First-principles data

We ran HSE06 on Hg3Nb2(SO4)F10 (space group Fdd2) and found that its calculated minimum direct band gap is 3.29 eV, its bandgap calculated with spin–orbit coupling (SOC) is 3.30 eV and its calculated direct band gap with SOC is 3.32 eV.
When MgRh2Se4 (space group Fd-3m) is calculated with HSE06, the calculated minimum direct band gap is 1.76 eV and the bandgap calculated with spin–orbit coupling (SOC) is 1.52 eV.
When BaFeZnGa2 (space group P4/mmm) is calculated with r2SCAN, the abs. cross section per particle volume (small sphere in water, 400–700 nm) is 13 μm²/μm³ and the abs. cross section per particle volume (small sphere in water, 700–1350 nm) is 3.6 μm²/μm³.
We ran r²SCAN+rVV10 on Ag(C2H6N2S)(CN) (space group P-1) and found that its number of 1s electrons per hydrogen atom in filled states is 0.6, its H 1s-band center vs. VBM (occupied states) is -6.97 eV, its number of 3p electrons per sulfur atom in filled states is 4.5 and its S 3p-band center vs. VBM (occupied states) is -2.59 eV.
We ran r²SCAN+rVV10 shifted to the HSE06 gap on Sb2Si3O9 (space group P6_3/m) and found that its ordinary-ray index of refraction at a wavelength of 589 nm is 1.84 and its c-axis refractive index at 589 nm is 1.76.
When Rb2NaNp3S8 (space group Pc) is calculated with HSE06, the calculated band gap is 1.6 eV.
When Cs2Pd(SeO3)2 (space group C2/m) is calculated with r2SCAN, the principal component of the electric field gradient at the cesium site is -2.03 ×10²¹ V/m², the EFG asymmetry (Cs) is 0.67, the Cs quadrupolar coupling constant C_Q (absolute value) is 0.169 MHz, the maximum cesium nuclear quadrupole resonance (NQR) frequency is 0.034 MHz, the principal component of the electric field gradient at the selenium site is -33.8 ×10²¹ V/m² and the EFG asymmetry (Se) is 0.08.
When Pt5P2 (space group C2/c) is calculated with r2SCAN, the C11 is 295 GPa, the C12 is 151 GPa, the C13 is 169 GPa, the C22 is 312 GPa, the C23 is 189 GPa and the C33 is 327 GPa.
We ran r2SCAN on Ta2V3Ga (space group R-3m) and found that its abs. cross section per particle volume (small sphere in water, 400–700 nm) is 12 μm²/μm³ and its abs. cross section per particle volume (small sphere in water, 700–1350 nm) is 4.5 μm²/μm³.
We ran r²SCAN+rVV10 on HfGeTe3 (space group Pnma) and found that its electron density-of-states effective mass is 1.0 mₑ, its N_c at room temperature is 2.6e+19 cm⁻³, its gap to the next-higher conduction band is 0.00 eV, its hole effective mass m_p* is 0.98 mₑ, its hole density-of-states effective mass is 1.1 mₑ and its effective DOS N_v (T = 300 K) is 2.9e+19 cm⁻³.
We ran r²SCAN+rVV10 shifted to the HSE06 gap on CsAgCaBr4 (space group P2_1/m) and found that its n_∞ is 1.81, its ε_∞ is 3.28, its index of refraction at 589 nm is 1.85, its long-wavelength birefringence is 0.044, its birefringence at 589 nm is 0.047 and its V-number is 31.
We ran r²SCAN+U on Rb2Cu2NiF6 (space group C2/m) and found that its mean local plus induced spin moment per Ni atom is 2 μ_B.